Calculated properties

Formula  Symmetry  Functional  Density of states within about 0.4 eV of the Fermi level [states/eV per atom]
TiNbRu₂  Fm3̄m  PBE  0.870